r2SCAN+D3(BJ) predicts that an atomically thin sheet of AsSbSe$_2$Te (R3m) (3-layer-thick film) (remark: doubtful) has an electron affinity of 4.9 eV.
PBE predicts that the (010) surface of GeSiO4 (Cmmm) (9.2 Å film) has an electron affinity of 5.9 eV.
PBE0@PBE predicts that an atomically thin sheet of Bi$_4$SSe$_3$Te$_2$ (C2/m) (1L nanosheet) has an electron affinity of 4.3 eV.
WC gives rutile titania(100) (t$_{film}$ = 9.3 Å) an electron affinity of 5.4 eV. As measured, TiO2 (rutile, P42/mnm) has an electron affinity of 3.9 eV (approximate).
HSE06 gives the (001) surface plane of calcium magnesium silicide (CaMgSi) (Pnma) (t$_{film}$ = 4.1 Å) an electron affinity of 2.0 eV.
PBEsol gives α-beryllia(11$\bar{2}$0) (t$_{film}$ = 5.4 Å) an electron affinity of 1.5 eV. Measurements on BeO (P63mc) find an electron affinity of 1.5 eV.
HSE06@PBE predicts that the (100) surface of Ga2PAs (C2/m) (13.1 Å film) has an electron affinity of 4.1 eV.
PBE predicts that the (010) surface of BaAl2Si2 (Pnma) (4.3 Å film) has an electron affinity of 3.2 eV.
r2SCAN+rVV10 predicts that germanium replacing boron in a sheet of boron nitride (BN) (sublattice concentration 1/16) (remark: doubtful) has an electron affinity of 3.8 eV.
LDA gives a sheet of WSSe (Cm) (1 layer) (remark: doubtful) an electron affinity of 4.3 eV.
PW91 gives a film with its surfaces parallel to the (010) planes of lead(II) carbonate (PbCO$_3$) (roughly 8 angstroms thick) an electron affinity of 3.1 eV.
r2SCAN+D3(BJ) gives the (11-20) surface of NaCuCl2 (P3m1) (8.1 Å film) an electron affinity of 2.1 eV.
rev-vdW-DF2 gives tetragonal strontium titanium oxide(100) (I4/mcm) (t$_{film}$ = 8.2 Å) an electron affinity of 3.9 eV. Measurements on SrTiO3 (Pm-3m) find an electron affinity of 3.9 eV.
PBEsol gives In$_2$TeS(100) (Pmn2$_1$) (t$_{film}$ = 8.4 Å) an electron affinity of 4.7 eV.
LDA gives the (11-20) surface of In2Al3As4Sb (R3m) (4.2 Å film) an electron affinity of 3.8 eV.
HSE06 gives Cd$_5$Se$_2$Te$_3$(010) (Cm) (t$_{film}$ = 6.9 Å) an electron affinity of 3.7 eV.
r2SCAN+D3(BJ) gives In$_2$S$_2$Se(100) (C2) (t$_{film}$ = 9.9 Å) an electron affinity of 4.9 eV.
PBEsol predicts that ZrHfSe$_4$(010) (P2$_1$/m) (t$_{film}$ = 7.9 Å) has an electron affinity of 4.3 eV.
PBE predicts that ilmenite sodium metaantimonate(10$\bar{1}$1) (t$_{film}$ = 4.5 Å) has an electron affinity of 4.1 eV.
r²SCAN predicts that cristobalite-type boron arsenate(100) (I$\bar{4}$) (t$_{film}$ = 4.6 Å) has an electron affinity of 3.4 eV.
LDA predicts that the (11-20) surface of Hg3SeTe2 (P3m1) (6.8 Å film) has an electron affinity of 4.1 eV.
RPBE+D3+SOC predicts that a (100) film of Ga4AlP5 (about 9 Å thick ({310} on the underlying cubic axes)) has an electron affinity of 3.3 eV.
HSEsol predicts that Hg$_2$SeTe(11$\bar{2}$0) (P3m1) (t$_{film}$ = 9.1 Å) has an electron affinity of 4.6 eV.
HSE06@PBE gives the (100) surface of MgZn2S2Se (I-4m2) (6.0 Å film) an electron affinity of 3.3 eV.